amorphous ZrO2 on amorphous Al2O3, O atom (bonded to 3 Al at 1.72 to 1.88 Å; 1.8 Å from the defect's centre; 3.2 Å into the amorphous Al2O3 from the interface) at an O vacancy (charge +2; 2.0 Å into the amorphous Al2O3 from the interface) in a stack by HSE06 ΔSCF (remark: atoms' shifts narrowly missed their lab check; one small model of the interface; includes a wider rearrangement of the stack; includes this model's interface dipole) => ΔEB(O 1s) referenced to the average line position inside the a-ZrO₂ layer without the defect 1.52 eV
amorphous Ga-Zn oxide (Ga:Zn = 1:2), O atom (neighbours Zn at 1.81 Å (which has 3 O), Ga at 1.86 Å (4 O), Zn at 1.99 Å (4 O); 2.44 Å from the defect) at an O vacancy (charge +2; the missing O was bonded to 1 Ga and 3 Zn; nearest metals Ga at 2.1 Å, Zn at 2.4 Å, Zn at 2.4 Å, Zn at 2.6 Å and Zn at 3.3 Å) by HSE06 ΔSCF on r2SCAN geometries (remark: not checked against measurements; a learned potential made the glass; includes a lasting rearrangement of the glass; without the cell's charged background, about 0.2 eV higher per unit of positive charge) => O 1s core-level binding energy shift relative to the O average in the defect-free film -0.43 eV
bare (100)-oriented copper surface, O atom (bonded to N) of intact adsorbed NO, coverage 0.99 per nm² by r2SCAN ΔSCF on r2SCAN+rVV10 geometries (remark: not checked against measurements) => shift in O 1s core ionisation energy (binding energy plus adsorbate-free surface work function) relative to oxygen attached to 2 H in H₂O gas -5.30 eV, O 1s binding-energy shift excluding final-state relaxation, with the pre-adsorption surface work function added (reference: O bonded to 2 H in gas-phase H₂O) 1.42 eV, final-state (FS) term of the O 1s CLS (ref. O bound to 2 H in H₂O gas, adsorbate-free surface WF added) -6.72 eV
amorphous HfO₂ on single-layer WS₂, O atom (bonded to 3 Hf at 2.09 to 2.18 Å; 1.1 Å from the defect's centre; 1.9 Å into the amorphous HfO2 from the interface) at an O vacancy (charge +2; 1.1 Å into the amorphous HfO2 from the interface) in a stack by PBEsol ΔSCF on HSE06+D3(BJ) geometries (remark: atoms' shifts narrowly missed their lab check; one small model of the interface; atoms move off their sites; the defect has rebonded away from its first site) => ΔEB(O 1s) referenced to the average line position inside the a-HfO₂ layer without the defect 0.39 eV, initial-state contribution to the O 1s core-level shift relative to the mean line position inside defect-free amorphous HfO₂ 0.53 eV, screening contribution to the O 1s binding-energy shift with respect to the average inside the a-HfO₂ without the defect -0.14 eV
amorphous Al2O3 on β-Ga2O3(-201), O atom (bonded to 2 Al at 1.78 to 1.83 Å and 1 Ga at 2.17 Å; 2.5 Å from the defect's centre; 0.9 Å into the amorphous Al2O3 from the interface) at an O vacancy (charge 0; 1.0 Å into the amorphous Al2O3 from the interface) in a stack by PBEsol ΔSCF on HSE06 geometries (remark: atoms' shifts narrowly missed their lab check; one small model of the interface; the glass has partly ordered) => O 1s core-level shift (CLS) referenced to the same atom in the defect-free cell -0.14 eV, initial-state component of the O 1s CLS vs. the same atom in the defect-free cell 0.04 eV, final-state contribution to the O 1s core-level shift relative to the same atom without the defect -0.18 eV
amorphous indium-zinc oxide (5:1 In:Zn), O atom (of those within 4 Å) whose 1s level changes most at an O vacancy (charge 0) by r2SCAN ΔSCF (remark: not checked against measurements; a learned potential made the glass; most sites may ionize in a larger cell; some sites aren't minima in HSE06; some sites include a lasting rearrangement of the glass) => mean O 1s binding energy of 21 sites minus that of all O atoms in the defect-free film 0.05 eV, minimum ΔEB(O 1s) over 21 sites, referenced to the mean for O in the defect-free film -0.92 eV, O 1s core-level binding energy shift relative to the O average in the defect-free film (maximum over 21 sites) 0.58 eV, 1-sigma scatter of the oxygen 1s core-electron binding energy shift (ΔCEBE) across 21 sites 0.39 eV, average O 1s binding energy of the 3 sites bonded to 2 In and 2 Zn minus the average for O in the defect-free film 0.02 eV, mean O 1s core-level binding-energy shift over the 4 sites bonded to 3 In (relative to the O mean in the defect-free film) -0.48 eV
OH-terminated m-ZrO₂(1̄11) (4.5 bridging OH nm⁻²), O atom (bonded to H and O; donating an H bond to O) of intact adsorbed H2O2, coverage 0.75 per nm² by r2SCAN ΔSCF on r2SCAN+rVV10 geometries (remark: not checked against measurements; at best metastable, as a reacted form is lower; a bond of the surface opens; less sure, as electrons probably drifted into a level that the hole pulls down) => BE(O 1s) − BE(O 1s of O bonded to H and O in gaseous H₂O₂) -3.09 eV, final-state (screening) part of the O 1s shift relative to O bonded to H and O in gaseous H₂O₂ -2.44 eV
Al₂O₃ on the As-terminated In₀.₅Ga₀.₅As(001) surface, added O atom (bonded to 1 As at 1.79 Å and 1 In at 2.08 Å with an angle of 125°; 1.5 Å into the In0.5Ga0.5As from the interface) at an As dangling bond (backed by one As, one Ga and one In) with O in place of the As (charge 0; 1.5 Å into the In0.5Ga0.5As from the interface) in a stack by PBEsol ΔSCF on HSE06 geometries (remark: atoms' shifts narrowly missed their lab check; one small model of the interface; the alloy is an ordered stand-in; includes this model's interface dipole) => ΔEB(O 1s) referenced to the average line position inside the a-Al₂O₃ layer without the defect -2.85 eV, initial-state contribution to the O 1s core-level shift relative to the mean line position inside defect-free amorphous Al₂O₃ -1.01 eV, screening contribution to the O 1s binding-energy shift with respect to the average inside the a-Al₂O₃ without the defect -1.84 eV
a-HfO₂ on a-InGaZn₄O₇, O atom (bonded to 4 Hf at 2.01 to 2.80 Å; 2.6 Å into the amorphous HfO2 from the interface) in a stack by r2SCAN ΔSCF on HSE06 geometries (remark: atoms' shifts narrowly missed their lab check; one small model of the interface) => ΔEB(O 1s) referenced to the average line position inside the a-HfO₂ layer -0.28 eV
pristine GaAs(110), O atom (bonded to C; one of 2 alike) of intact adsorbed CoCp(CO)2, coverage 0.74 per nm² by HSE06 ΔSCF on r2SCAN+rVV10 geometries (remark: not checked against measurements; less sure, as electrons probably drifted into a level that the hole pulls down) => core-level O 1s binding-energy shift (relative to O bonded to C in gaseous CoCp(CO)2) -0.36 eV
a-Ga₂O₃, O atom (neighbours Ga at 1.84 Å (which has 4 O), Ga at 1.94 Å (6 O), Ga at 2.02 Å (6 O), Ga at 2.22 Å (5 O)), defect-free, quenched sample 8 by LAK ΔSCF on r2SCAN geometries (remark: not checked against measurements; a learned potential made the glass) => O 1s core-level binding energy shift relative to the O average in the defect-free film -0.15 eV
orthorhombic-phase Hf₀.₅Zr₀.₅O₂ with TiN(111) top and bottom electrodes and 5.6 O atoms added per nm², O atom (bonded to 2 Hf at 2.01 to 2.63 Å, 1 Zr at 2.13 Å and 1 La at 2.26 Å; bonded to the added La; 4.0 Å into the orthorhombic Hf0.5Zr0.5O2 from the electrode's outer plane that the polarization points away from) at La on Zr's site (2.9 Å into the orthorhombic Hf0.5Zr0.5O2 from the electrode's outer plane that the polarization points away from) in a stack by PBEsol ΔSCF on r2SCAN geometries (remark: atoms' shifts narrowly missed their lab check; one small model of the interface; the oxide has a head-to-head domain wall) => O 1s core-level shift (CLS) referenced to the same atom in the defect-free cell -0.29 eV, initial-state component of the O 1s CLS vs. the same atom in the defect-free cell -0.34 eV, final-state contribution to the O 1s core-level shift relative to the same atom without the defect 0.05 eV